* Zn<sub>0.65</sub>In<sub>0.25</sub>Sn<sub>0.1</sub>O<sub>1.225</sub> glass: r2SCAN meta-GGA (remark: a learned potential made the glass) DC dielectric constant 14.335
* Si<sub>0.52</sub>Al<sub>0.48</sub>O<sub>x</sub>N<sub>y</sub> glass (N/(N+O) = 0.2): r2SCAN meta-GGA (remark: a learned potential made the glass) DC dielectric constant 6.678
* amorphous Ge40Sb21Te39: r2SCAN meta-GGA (remark: a learned potential made the glass) DC dielectric constant 35.443
* Zn<sub>0.54</sub>Sn<sub>0.46</sub>O<sub>1.46</sub> glass: r2SCAN meta-GGA (remark: a learned potential made the glass) DC dielectric constant 14.277
* Sn<sub>0.66</sub>Zn<sub>0.15</sub>Ga<sub>0.12</sub>Ge<sub>0.07</sub>O<sub>1.79</sub> glass: r2SCAN meta-GGA (remark: a learned potential made the glass) DC dielectric constant 13.633
* Al<sub>0.52</sub>Mg<sub>0.24</sub>Zr<sub>0.24</sub>O<sub>1.5</sub> glass: r2SCAN meta-GGA (remark: a learned potential made the glass) DC dielectric constant 13.805
* a-SiO2–K2O (86.4 mol% SiO2, 13.6 mol% K2O): r2SCAN meta-GGA (remark: a learned potential made the glass) DC dielectric constant 5.151
* As<sub>21</sub>Ge<sub>17</sub>Te<sub>62</sub> glass: r2SCAN meta-GGA (remark: a learned potential made the glass) DC dielectric constant 22.744
* Si<sub>0.67</sub>La<sub>0.23</sub>B<sub>0.05</sub>Mg<sub>0.05</sub>O<sub>1.81</sub> glass: r2SCAN meta-GGA (remark: a learned potential made the glass) DC dielectric constant 8.011
* amorphous La40Al38Ge22 oxide: r2SCAN meta-GGA (remark: a learned potential made the glass) DC dielectric constant 12.976
* Al<sub>0.56</sub>Hf<sub>0.44</sub>O<sub>x</sub>N<sub>y</sub> glass (N/(N+O) = 0.45): r2SCAN meta-GGA (remark: a learned potential made the glass) DC dielectric constant 15.743
* Zr<sub>0.51</sub>Al<sub>0.37</sub>La<sub>0.12</sub>O<sub>1.755</sub> glass: r2SCAN meta-GGA (remark: a learned potential made the glass) DC dielectric constant 17.765
* La<sub>0.53</sub>Si<sub>0.47</sub>O<sub>x</sub>N<sub>y</sub> glass (N/(N+O) = 0.18): r2SCAN meta-GGA (remark: a learned potential made the glass) DC dielectric constant 16.309
* amorphous Ta83Hf11Ti6 oxide: r2SCAN meta-GGA (remark: a learned potential made the glass) DC dielectric constant 18.001
* Si<sub>0.61</sub>Al<sub>0.39</sub>O<sub>1.805</sub> glass: r2SCAN meta-GGA (remark: a learned potential made the glass) DC dielectric constant 5.025
* Si<sub>0.65</sub>Ge<sub>0.24</sub>Zr<sub>0.11</sub>O<sub>2</sub> glass: r2SCAN meta-GGA (remark: a learned potential made the glass) DC dielectric constant 5.053